{"compound": "NaSr2SiCl", "space_group": "P4mm", "method": "r2SCAN+D3(BJ)", "density of states within about 0.2 eV of the Fermi level [states/eV per atom]": 0.228}
{"compound": "BiTaSe4", "space_group": "P-6m2", "system": "+3% biaxial strain parallel to (0001), zero out-of-plane strain", "method": "rev-vdW-DF2", "density of states within about 0.2 eV of the Fermi level [states/eV per atom]": 0.819}
{"compound": "CSi3", "space_group": "P3m1", "method": "PBE", "density of states within about 0.2 eV of the Fermi level [states/eV per atom]": 0.215, "mean Fermi velocity [10⁵ m/s]": 4.994}
{"compound": "NiPdSi2", "space_group": "P21", "method": "SCAN", "density of states within about 0.2 eV of the Fermi level [states/eV per atom]": 0.276}
{"compound": "CoAuCu", "space_group": "P3m1", "system": "under 2.5 GPa", "method": "rSCAN", "density of states within about 0.2 eV of the Fermi level [states/eV per atom]": 0.586, "largest spin moment on one atom [μB]": 2.003}
{"compound": "Ni6GaAl", "space_group": "P4/mmm", "system": "at 3 GPa", "method": "r2SCAN", "density of states within about 0.2 eV of the Fermi level [states/eV per atom]": 0.574, "spin polarisation near the Fermi level [%]": -62.09, "largest spin moment on one atom [μB]": 0.333}
{"compound": "Ta5Nb", "space_group": "P2/m", "method": "PBEsol", "density of states within about 0.2 eV of the Fermi level [states/eV per atom]": 1.313}
{"compound": "PbSiCSn", "space_group": "Pmm2", "system": "under uniaxial strain of +1% in the [010] direction", "method": "r2SCAN+rVV10", "density of states within about 0.2 eV of the Fermi level [states/eV per atom]": 0.253, "mean Fermi velocity [10⁵ m/s]": 9.345}